{"formula": "Σ9 (552)/(-1-12)[1-10] ATGB in bcc Ta", "xc": "r²SCAN", "remark": "not checked against measurements; may depend on the cell's size", "work of separation to the crystal's plain, relaxed faces [J/m²]": 4.39}
{"formula": "OH-terminated β-Ga2O3(010) with 5.8 terminal and 5.8 bridging hydroxyls per nm²", "case": "surface O atom (bonded to H and Ga, and to Ga of the adsorbate; 0.3 Å below the adsorbate-free surface's top heavy atom) beside the adsorbed product of the step O-GaMe2* + N2O → O-GaMe(OMe)* + N2 (earlier: GaMe3 binds at O-H and loses Me as CH4), areal coverage of 0.73 per square nanometer", "xc": "r2SCAN on r2SCAN+rVV10 geometries", "remark": "the product may have lower forms", "Bader charge of O (ground state) [e]": -1.34, "Bader charge of O (with the core hole, counting its charge) [e]": -0.82}
{"formula": "amorphous SiO2 with 4.1 OH/nm²", "case": "band of the bend of OH bonded to Si (the higher in wavenumber of 2 such; one mode per cell) at the reacting site after the step O-H* + O-Hf(OH)3* → (O)2Hf(OH)2* + H2O (earlier: HfCl4 binds at O-H and loses Cl as HCl, then H2O replaces the grafted group's Cl with OH, releasing HCl (three times)), 1.5 nm² surface cell", "xc": "PBEsol", "remark": "not checked against measurements; one small patch, and a learned potential made the glass; the product may have lower forms; rough, from few k-points", "infrared intensity (per cell, summed over both in-plane directions) [km/mol]": 98}
{"formula": "one Au adatom on the Cu(110) surface biaxially compressed by 3%", "xc": "RPBE", "remark": "the same calculation in r2SCAN+rVV10 missed its lab check on metal adatoms", "adsorption energy from the free atom (negative if bound) [eV]": -2.840}
{"formula": "aqueous-phase deprotonation step [Zn(C2H6O7P2)(H2O)4] → [Zn(C2H5O7P2)(H2O)4]⁻ + H⁺", "case": "ligand, in any protonation state: 1-hydroxyethane-1,1-diphosphonate", "xc": "r2SCAN-D4/SMD//B3LYP-D4 with 12 explicit outer waters", "remark": "the same calculation in ωB97M-V/SMD missed its lab check; the method's mean absolute error on like measurements is 2.6 log units", "pKa at 25 °C": 0.4}
{"formula": "P at an W site in a-W2C", "case": "unweighted average over sites", "xc": "PBEsol on r2SCAN geometries", "remark": "not checked against measurements; a learned potential made the glass; only 2 sites gave a value; sites were chosen for an easy hop of the host's atom", "binding energy to a neighbouring W vacancy (positive if they attract) [eV]": -0.77}
{"formula": "monoclinic hafnia", "case": "Y_Hf-Cu_i associate, charge state +2", "xc": "r²SCAN", "remark": "such values missed their lab check", "initial-state O 1s binding-energy shift from the perfect crystal (one atom 3.1 Å from the defect's centre, the lower in value of 2 sorts there) [eV]": 0.46, "initial-state O 1s binding-energy shift from the perfect crystal (mean over 2 atoms 3.1 Å from the defect's centre, the higher in value of 2 sorts there) [eV]": 1.81, "initial-state O 1s binding-energy shift from the perfect crystal (one atom 3.4 Å from the defect's centre) [eV]": 0.21, "initial-state O 1s binding-energy shift from the perfect crystal (one atom 3.6 Å from the defect's centre) [eV]": 0.12, "initial-state O 1s binding-energy shift from the perfect crystal (one atom 4.1 Å from the defect's centre) [eV]": 0.67, "initial-state O 1s binding-energy shift from the perfect crystal (one atom 4.7 Å from the defect's centre) [eV]": 0.64}
{"formula": "pristine iridium (111) substrate", "case": "C atom (bonded to 3 H and N; one of 4 alike) of intact adsorbed SiMe2(NMe2)2, areal coverage of 0.98 per square nanometer", "xc": "PBEsol ΔSCF on r2SCAN+rVV10 geometries", "remark": "not checked against measurements", "core-level C 1s binding-energy shift (relative to C bonded to 3 H and N in gaseous SiMe2(NMe2)2, after adding the adsorbate-free surface's work function) [eV]": 0.06}
{"formula": "rhombohedral BTO", "case": "P_Ti", "xc": "r²SCAN", "remark": "this charge state isn't settled", "distance from the P atom to its nearest neighbour, O (charge 0) [Å]": 1.54, "displacement of the P atom from the lattice site (charge 0) [Å]": 0.51}
{"formula": "carbon (C)", "sg": "#227", "case": "Mg_C, spin-polarized, total moment 3 μB at charge state +1 and 2 μB at charge state 0", "xc": "r²SCAN", "remark": "such energies were too low in their lab check", "vertical emission energy if radiative (electron capture at charge +1) [eV]": 3.44, "vertical photoionization energy (electron release from charge 0) [eV]": 3.59, "vertical emission energy if radiative (hole capture at charge 0) [eV]": 0.76, "vertical photoionization energy (hole release from charge +1) [eV]": 0.92}
{"formula": "IGZO (InGaZnO4)", "case": "PKA on the O sublattice, Ga/Zn-ordered layered cell with b shortest and c longest, coordinated by 1 Ga and 3 In, 182-atom cell, 0 K, kick direction [1 -0.25 -0.31], 65° off the closest bond direction, missing the O atom 4.5 Å downrange by 0.7 Å", "xc": "r2SCAN molecular dynamics", "remark": "may be off, as a trajectory didn't conserve energy well", "greatest kinetic energy of any other atom (after a recoil of 13.1 eV) [eV]": 0.8}
{"formula": "zircon-type hafnium orthosilicate", "case": "P_Si-P_Si associate, charge -1, spin 1/2, about C1 symmetry, nucleus: P with 3 O at 1.55 to 1.58 Å and 1 P at 2.23 Å, part of the defect, 2.23 Å from the atom with the most spin", "xc": "DD-PBE0 on HSE06 geometries", "remark": "this charge is never the stable one", "net spin on the atom (in its Voronoi cell) [electrons]": 0.069}